When tetragonal HfCrAg (No. 129) (on the lattice of HfNbAg) is calculated with r²SCAN, the lowest optical phonon at the zone centre (negative if imaginary) is -63.75 cm⁻¹. When rhombohedral Pb2Si3 (No. 166) is calculated with r²SCAN (remark: metallic, and in good metals electrons carry most of the heat; the lattice part leaves out scattering by electrons, so may be too high), the lowest optical phonon at the zone centre (negative if imaginary) is 28.95 cm⁻¹, the mean lattice thermal conductivity at 300 K is 14.59 W/(m K), the lattice thermal conductivity across the c axis at 300 K is 17.29 W/(m K), the lattice thermal conductivity along the c axis at 300 K is 9.199 W/(m K) and the mean lattice thermal conductivity at 300 K with a single isotope of each element is 14.84 W/(m K). When monoclinic Sc2Te3 (No. 15) is calculated with GGA-PBEsol, the lowest optical phonon at the zone centre (negative if imaginary) is 42.66 cm⁻¹. We ran HSE06+D3 on stibnite Sb2S3 (Pnma) and found that its lowest optical phonon at the zone centre (negative if imaginary) is 18.76 cm⁻¹. We ran GGA-PBEsol on tetragonal SrAg2S2 (No. 139) and found that its lowest optical phonon at the zone centre (negative if imaginary) is 32.93 cm⁻¹. When CdSbP (I212121) is calculated with SevenNet-l3i5 (machine-learned potential), the lowest optical phonon at the zone centre (negative if imaginary) is 42.65 cm⁻¹. When A-type La2O3 (+1.2% shear strain between [0001] and [11-20]) is calculated with GGA-PBEsol, the lowest optical phonon at the zone centre (negative if imaginary) is 103.9 cm⁻¹, the mean lattice thermal conductivity at 300 K is 3.734 W/(m K), the lattice thermal conductivity across the c axis at 300 K is 3.842 W/(m K), the lattice thermal conductivity along the c axis at 300 K is 3.516 W/(m K) and the mean lattice thermal conductivity at 300 K with a single isotope of each element is 3.735 W/(m K). We ran rVV10 on Hf2SnS3Se3 (P3m1) (-1.5% biaxial strain in the (0001) plane) and found that its lowest optical phonon at the zone centre (negative if imaginary) is 18.75 cm⁻¹.